PBEsol run on LiRhSiTi (space group #216) finished: volume = 12.9 Å³/atom